We ran CCSD(T)//ωB97X-D3(BJ) on the gas-phase electron-impact dissociative ionization e + Mg(NCO)2 → Mg(NCO)⁺ + NCO + 2e (remark: not checked against measurements) and found that its thermochemical threshold energy at 0 K is 12.58 eV.

When the electron-capture-induced dissociation of vapor-phase Cu(CO) into CO and Cu⁻ is calculated with ωB97M-V//ωB97X-D3(BJ) (remark: not checked against measurements), the thermochemical threshold energy at 0 K is -0.76 eV.

When the gas-phase dissociative ionization e⁻ + Zn(OiPr) → Zn⁺ + OiPr + 2 e⁻ is calculated with PBE0-D3(BJ)//ωB97X-D3(BJ) (remark: not checked against measurements), the thermochemical threshold energy at 0 K is 10.51 eV.

When the gas-phase dissociative electron attachment e⁻ + In(OMe)2 → In(OMe) + OCH3⁻ is calculated with PBE0-D3(BJ)//ωB97X-D3(BJ) (remark: not checked against measurements), the thermochemical threshold energy at 0 K is -0.32 eV.

We ran PBE0-D3(BJ)//ωB97X-D3(BJ) on the gas-phase reaction e + InH3(PH3) → InH2(PH3) + H⁺ + 2e (remark: not checked against measurements) and found that its thermochemical threshold energy at 0 K is 16.60 eV.

We ran CCSD(T)//ωB97X-D3(BJ) on the gas-phase dissociative ionization e⁻ + SiMe2(OSiMe3) → SiMe2⁺ + OSiMe3 + 2 e⁻ (remark: not checked against measurements) and found that its thermochemical threshold energy at 0 K is 12.46 eV.

When the gas-phase dissociative electron attachment e⁻ + WO(NMe2) → W(NMe2) + O⁻ is calculated with CCSD(T)//ωB97X-D3(BJ) (remark: not checked against measurements), the thermochemical threshold energy at 0 K is 5.89 eV.

We ran CCSD(T)//ωB97X-D3(BJ) on the gas-phase dissociative electron attachment e⁻ + In(vinyl)2 → In(vinyl) + C2H3⁻ (remark: not checked against measurements) and found that its thermochemical threshold energy at 0 K is 0.68 eV.

When the gas-phase ion-pair formation e⁻ + Ir(PMe3) → Ir⁻ + PMe3⁺ + e⁻ is calculated with r2SCAN-D4//ωB97X-D3(BJ) (remark: not checked against measurements), the thermochemical threshold energy at 0 K is 8.87 eV.

When electron ionization of gaseous AlI with loss of a neutral iodine atom to leave Al⁺ + 2e⁻ is calculated with r2SCAN-D4//ωB97X-D3(BJ) (remark: not checked against measurements), the thermochemical threshold energy at 0 K is 9.82 eV.

When the electron-induced cleavage of a free BH3(OH2) molecule into neutral BH3, the H2O⁺ fragment ion and 2 outgoing electrons is calculated with PBE0-D3(BJ)//ωB97X-D3(BJ) (remark: not checked against measurements), the thermochemical threshold energy at 0 K is 12.95 eV.

When the gas-phase dissociative ionization e⁻ + SbEtCl2 → SbEtCl + Cl⁺ + 2 e⁻ is calculated with B2GP-PLYP-D3(BJ)//ωB97X-D3(BJ) (remark: not checked against measurements), the thermochemical threshold energy at 0 K is 16.32 eV.

We ran B2GP-PLYP-D3(BJ)//ωB97X-D3(BJ) on dissociative attachment (e + NO → N + O⁻, gas phase) (remark: not checked against measurements) and found that its thermochemical threshold energy at 0 K is 5.00 eV.

We ran ωB97M-V//ωB97X-D3(BJ) on the electron-capture-induced dissociation of vapor-phase As(OH) into OH and As⁻ (remark: not checked against measurements) and found that its thermochemical threshold energy at 0 K is 2.44 eV.

When the gas-phase dissociative electron attachment e⁻ + CH2tBu → CH3C(CH)(CH3)2 + H⁻ (parent molecule: neopentyl radical) is calculated with r2SCAN-D4//ωB97X-D3(BJ) (remark: not checked against measurements; a ground state's spin is unsure), the thermochemical threshold energy at 0 K is 3.81 eV.

We ran PBE0-D3(BJ)//ωB97X-D3(BJ) on the gas-phase electron-impact dissociative ionization e + GaCl(AsH3) → GaCl⁺ + AsH3 + 2e (remark: not checked against measurements) and found that its thermochemical threshold energy at 0 K is 9.97 eV.

We ran B2GP-PLYP-D3(BJ)//ωB97X-D3(BJ) on WClBr2⁺ formation from gas-phase WClBr3 (e⁻ + WClBr3 → WClBr2⁺ + Br + 2e⁻) (remark: not checked against measurements; a ground state's spin is unsure) and found that its thermochemical threshold energy at 0 K is 11.35 eV.

We ran B2GP-PLYP-D3(BJ)//ωB97X-D3(BJ) on the gas-phase ion-pair formation e⁻ + Mg(OEt)2 → Mg(OEt)⁻ + OEt⁺ (rearranged) + e⁻ (remark: not checked against measurements) and found that its thermochemical threshold energy at 0 K is 9.18 eV.

We ran ωB97M-V//ωB97X-D3(BJ) on the reaction Co(CO)(NO)(PF3)(g) + e⁻ → Co(NO)(PF3)⁻(g) + CO(g) (remark: not checked against measurements; spin-contaminated) and found that its thermochemical threshold energy at 0 K is -0.30 eV.

When the gas-phase dissociative ionization e⁻ + In(C5Me5) → In + C5Me5⁺ + 2 e⁻ is calculated with PBE0-D3(BJ)//ωB97X-D3(BJ) (remark: not checked against measurements), the thermochemical threshold energy at 0 K is 9.45 eV.

We ran B2GP-PLYP-D3(BJ)//ωB97X-D3(BJ) on the reaction SiH(NiPr2)(g) + e⁻ → SiH⁻(g) + NiPr2(g) (remark: not checked against measurements) and found that its thermochemical threshold energy at 0 K is 2.89 eV.

We ran CCSD(T)//ωB97X-D3(BJ) on the gas-phase dissociative ionization e⁻ + SiH2Et → SiH2 + C2H5⁺ + 2 e⁻ (remark: not checked against measurements) and found that its thermochemical threshold energy at 0 K is 10.66 eV.

We ran PBE0-D3(BJ)//ωB97X-D3(BJ) on the gas-phase dissociative ionization e⁻ + SiCl3(dmae) → SiCl2(dmae) + Cl⁺ + 2 e⁻ (dmae: 2-dimethylaminoethoxo) (remark: not checked against measurements) and found that its thermochemical threshold energy at 0 K is 17.36 eV.

When the gas-phase dissociative ionization e⁻ + Ru(allyl)Br → RuBr⁺ + allyl + 2 e⁻ is calculated with PBE0-D3(BJ)//ωB97X-D3(BJ) (remark: not checked against measurements), the thermochemical threshold energy at 0 K is 11.10 eV.